When HfCl4 adsorbed on a full inhibitor layer of benzaldehyde (bound by benzaldehyde → C7H5O* + ½ H2; 2.0 per nm²) on bare (110) face of tungsten (1.48 nm² of surface per supercell) is calculated with optB88-vdW//r²SCAN+rVV10 (remark: not checked against measurements; the inhibitors move aside, over an unknown barrier), the E_ads of the molecule (negative = bound) is -1.30 eV. When an In atom (bonded to 4 O; to 5 O without the defect; 2.98 Å from the defect) at an O vacancy (charge 0; the missing O was bonded to 2 In, 1 Ga and 1 Zn; nearest metals Zn at 1.7 Å, Ga at 1.7 Å, In at 2.6 Å, In at 3.0 Å and In at 3.7 Å) in amorphous phase of In-Ga-Zn-O with 3:2:1 cation stoichiometry is calculated with r²SCAN (remark: such values missed their lab check, which had only other elements; a learned potential made the glass), the C_Q(¹¹⁵In) is -222 MHz and the EFG asymmetry parameter η is 0.73. When the reaction Ru(PhEt)(Et-chd) → Ru(PhEt)* + Et-chd* (Ru(PhEt)(Et-chd) = (1-ethyl-1,4-cyclohexadiene)(ethylbenzene)ruthenium) at a full inhibitor layer of (dimethylamino)trimethylsilane (bound by SiMe3(NMe2) → SiC5H14N* + ½ H2; 1.9 per nm²), less one molecule per cell, on bare (0001) face of ruthenium (surface cell area 1.57 nm², p = 10 Pa) is calculated with transition-state theory on optB88-vdW//r²SCAN+rVV10 (remark: not checked against measurements; a by-product's leaving isn't counted; from a constrained structure, not a true saddle; the inhibitors move aside, over an unknown barrier; the product can fall back, so it assumes a further step that takes 1 s; with estimated vibrations), the log10 of the net rate per site in s⁻¹ at 150 °C, ignoring competing reactions is 4.1, the log10 of the net rate per site in s⁻¹ at 250 °C, ignoring competing reactions is 2.9 and the log10 of the net rate per site in s⁻¹ at 350 °C, ignoring competing reactions is 0.2. We ran ωB97M-V/SMD//B3LYP-D4 with no outer waters on the [Ru(C7H6N2)(H2O)5]3+ cation in aqueous media (octahedral, doublet, ligand bound by 1 ring N, protonated at ring N; ligand, in any protonation state: benzimidazole) and found that its WBI(Ru–N_ring) is 0.58, its lowest Wiberg index between ruthenium and an aqua ligand is 0.32 and its highest Wiberg bond index (WBI) between Ru and a coordinated water molecule is 0.39. We ran transition-state theory on r²SCAN+rVV10 on the reaction MoCl5 → MoCl4* + Cl* at a full inhibitor layer of aniline (bound by aniline → C6H6N* + H*; 2.7 per nm²) on adsorbate-free (010) face of NiSi (Miller indices referred to the Pnma cell with b shortest) (surface cell area 1.13 nm², p = 10 Pa) (remark: not checked against measurements; an unconfirmed saddle; the product can fall back, so it assumes a further step that takes 1 s; the slab has a lower form; with estimated vibrations) and found that its log10 of the net rate per site in s⁻¹ at 250 °C, ignoring competing reactions is 0.2, its log10 of the net rate per site in s⁻¹ at 400 °C, ignoring competing reactions is 0.1 and its log10 of the net rate per site in s⁻¹ at 550 °C, ignoring competing reactions is 0.1. When a free-standing wurtzite (P6_3mc) GaN(0001) slab with 3 cation layers (2×2 cell, with 1 × (N³⁻ added on the positive face and N³⁻ taken off on the negative face) per 35 Å² cell) is calculated with r²SCAN+rVV10 (remark: not checked against measurements), the distance between cation planes 1 and 2, counting from the positively polarised side is 2.607 Å and the distance between cation planes 2 and 3, counting from the positively polarised side is 2.591 Å. We ran r²SCAN + T-matrix and Boltzmann transport on B incorporated on the N sublattice in beta-N4Si3 (2c (on the threefold axis) N site, neutral, B relaxed off the site, 1e20 defects/cm³, 300 K, relaxation-time approximation) (remark: this method missed its lab check; this method makes the pure crystal's conductivity far too high) and found that its 50% accumulation frequency of the lattice thermal conductivity is 3.8 THz and its phonon MFP Λ at κ_cum/κ_L = 50% is 420 nm. We ran transition-state theory on r²SCAN+rVV10 on the reaction O-H* + HfCl4 → O-HfCl3* + HCl at a full inhibitor layer of acetic acid (bound by AcOH + OH* → C2H3O2* + H2O; 0.7 per nm²) on SiOCH model surface of methylated a-SiO2 (2.8 Si-CH3/nm², 1.4 OH/nm²) (surface cell area 1.45 nm², p = 10 Pa) (remark: not checked against measurements; one patch of a glass that a learned potential made; the slab may have a lower form; with estimated vibrations) and found that its Arrhenius activation energy of the surface reaction starting from the adsorbed state at 250 °C is 1.26 eV, its log10 of the forward prefactor in s⁻¹ at 250 °C, with the adsorbed state as the initial state is 13.1, its lg(k/s⁻¹) for the reaction starting from the adsorbed state, 250 °C is 0.9, its base-10 logarithm of the reverse rate coefficient in s⁻¹ at 250 °C is 9.9, its Arrhenius desorption energy E_des of the gaseous product, T = 250 °C is 0.17 eV and its log10 of the prefactor of desorption of the gaseous product in s⁻¹ at 250 °C is 14.0. When a surface Rh atom (bonded to 9 Rh, and to C and 2 Co of the adsorbate; level with the adsorbate-free surface's top heavy atom) beside reacted dicobalt hexacarbonyl tert-butylacetylene (split into C10H10Co2O4 (on Rh) and 2 × CO (on Rh)) on adsorbate-free Rh (111) facet (surface coverage 1.01 nm⁻²) is calculated with RPBE ΔSCF on r²SCAN+rVV10 geometries (remark: its lab check passed, but had no case like this; other products may be lower), the Rh 3d5/2 core-level binding energy (CLBE, Fermi-level reference, aligned to one measured peak) is 307.28 eV and the rhodium 3d5/2 core-electron binding energy shift (ΔCEBE) from the same level in the substrate is 0.06 eV. We ran r²SCAN on cobalt impurity atoms dissolved in CTa2 (P-3m1, No. 164) (chemical-potential range limited by precipitation of the pure elements or by vacancies forming spontaneously, without other compounds as competing phases) (remark: this method missed its lab check) and found that its equilibrium activation energy Q for diffusion via Ta vacancies in the Ta-rich limit, measured from its lowest-energy site is 7.76 eV and its equilibrium E_a for Ta-vacancy-assisted diffusion from the ground-state site, C-rich is 6.66 eV. We ran PBEsol on r²SCAN+rVV10 geometries on an isolated slab with 8 metal-atom layers built from bulk ferroelectric Pca21 ZrO2 in the (101) orientation (polar axis along c, 1×2 cell, OH⁻ added to the positive face and H⁺ to the negative face, 1 of each per 74 Å² cell) (remark: not checked against measurements; includes the effect of the field from its faces' net charge) and found that its slab energy in excess of the bulk crystal and free H2O at 0 K, divided by the total area of both surfaces is 1.423 J/m^2, its E_form from bulk monoclinic P21/c and free molecular H2O at 0 K is 464.0 meV per cation and its energy of reaction of the pristine film with H2O, per charge pair formed on its faces (negative if exothermic) is -3.340 eV. We ran rev-vdW-DF2//r²SCAN+rVV10 on the reaction Mo(cht)(CO)3 → Mo(cht)(CO)2* + CO (Mo(cht)(CO)3 = tricarbonyl(cycloheptatriene)molybdenum) at a full inhibitor layer of (dimethylamino)trimethylsilane (bound by SiMe3(NMe2) + H* → SiC3H9* + C2H7N; 2.7 per nm²), less one molecule per cell, on amorphous Al2O3 with 7.2 OH per nm² (1.11 nm² cell) (remark: not checked against measurements; an unconfirmed saddle; one patch of a glass that a learned potential made; the slab has a lower form) and found that its E_TS − E(separated reactants) is 0.87 eV, its activation barrier relative to the adsorbed state is 1.70 eV and its ΔE‡ shift of the TS level by the inhibitor (inhibited − uninhibited, best site on each) is 0.44 eV. We ran rev-vdW-DF2//r²SCAN+rVV10 on SF6 adsorbed on 4H-SiC(0001), with one OH on each top Si atom (coverage 1.02 per nm², intact) (remark: not checked against measurements; an idealized termination) and found that its electronic adsorption energy ΔE_ads, exothermic negative is -0.17 eV. When the gas-phase dissociative ionization e⁻ + n-C3F7 → C2F4 + CF3⁺ + 2 e⁻ (parent molecule: heptafluoropropyl radical) is calculated with r²SCAN-D4//ωB97X-D3(BJ) (remark: not checked against measurements), the reaction threshold energy from thermochemistry at 0 K is 10.91 eV. When an O atom (bonded to 3 In and 1 Ga at 2.12 to 2.27 Å) in amorphous indium gallium oxide with an atomic In:Ga ratio of 1:1 (defect-free, melt-quenched sample 2) is calculated with LAK on r²SCAN geometries (remark: such values missed their lab check; a learned potential made the glass), the ¹⁷O NMR quadrupolar coupling parameter C_Q is -2.21 MHz. When the step along [011] on the (100) surface of TiN (Fm-3m) (unreconstructed, one layer high) is calculated with r²SCAN+rVV10 on rescaled PBEsol geometries (remark: this method missed its lab check), the step energy per unit length normalized to that of the step along [010] is 1.13 and the step formation energy β per unit length extrapolated to infinite terrace width from 4.5–13.4 Å wide terraces is 271.3 meV/Å. We ran HSE on N_O in amorphous In-Zn oxide (In:Zn = 1:5) (4-fold O site, pre-defect Zn–O distances 1.94/1.94/2.03/2.14 Å) (remark: a learned potential made the glass; not checked against measurements, and a related check on crystals missed; the RPA puts such levels lower in energy; one site in one model) and found that its transition level (1-/1+) below E_c is 0.63 eV. When the reaction Si-CH3 + HF → Si-F + CH4 of one molecule with one Si-CH3 bond in organosilicate glass (SiCOH) with two methyl groups to three Si (modelled as Si27C18O45H54) (at one 1.83 Å bond picked for a low transition state, with the attacked Si bonded to 3 O and 1 C, and the leaving C to 3 H and 1 Si at angles of 110°, 111° and 113° to the bond) is calculated with rev-vdW-DF2 on r²SCAN+rVV10 geometries (remark: barely checked against measurements; the glass is a bond-switching model; probably about 0.2 eV too low, to judge by coupled cluster on molecules), the TS energy (relative to the isolated molecule and bare glass) is 1.29 eV and the activation energy relative to the molecule's lowest-energy state next to the bond is 1.67 eV. We ran HISS on an O vacancy near the interface of HfO2/SiO2 on Si(110) (1.2 Å into the amorphous SiO2 from interface 1, the upper (110) face of Si against SiO2, total charge 0, reaction: Si-Si + H2 → Si-H + H-Si) (remark: one path at one site in one model; not checked against measurements) and found that its forward reaction barrier is 1.45 eV, its backward barrier is 2.95 eV and its energy of the final state relative to the initial state is -1.50 eV. When one Nb atom on free-standing monolayer 1H-MoS2 with a vacancy of one Mo and all its six S neighbours is calculated with rev-vdW-DF2 on r²SCAN+rVV10 geometries (remark: not checked against measurements; the empty opening is metastable; leaving the opening costs more), the out-of-plane migration barrier through the layer from the landing site is 0.59 eV. When adsorbed Mo(CO)5 on silicon-terminated MoSi2(10-11) (hexagonal polymorph) is calculated with optB88-vdW//rev-vdW-DF2 (remark: the same calculation in rev-vdW-DF2 missed its lab check; the surface itself rearranges), the reaction energy to form it from solid molybdenum and gaseous CH4, H2O and H2 is 7.48 eV. We ran BEEF-vdW on rescaled rev-vdW-DF2 geometries on Ti substituting for one Al atom at a depth of 4.7 Å in Al-terminated θ-CuAl2(001) (remark: the same calculation in rev-vdW-DF2 missed its lab check on pure metals) and found that its substitution energy of Ti for Al relative to bulk Ti and bulk Al is -0.31 eV. When an O atom (bonded to 4 In at 2.07 to 2.32 Å) in amorphous phase of In-Ga-Zn-O with 2:2:1 cation stoichiometry (defect-free, melt-quenched sample 4) is calculated with r²SCAN with semicore states (remark: such values missed their lab check; a learned potential made the glass), the ¹⁷O NMR quadrupolar coupling parameter C_Q is 3.14 MHz. We ran binary-encounter-Bethe (BEB) theory on Hartree-Fock orbitals with an ωB97M-V threshold on gaseous Zn(nBu) (name: butylzinc) (remark: not checked against measurements) and found that its electron-impact ionization rate constant (Maxwellian EEDF, T_e = 2 eV) is 8.6e-16 m³/s, its electron-impact ionization rate constant (Maxwellian EEDF, T_e = 3 eV) is 4.6e-15 m³/s, its electron-impact ionization rate constant (Maxwellian EEDF, T_e = 5 eV) is 2.3e-14 m³/s and its electron-impact ionization rate constant (Maxwellian EEDF, T_e = 10 eV) is 1.1e-13 m³/s.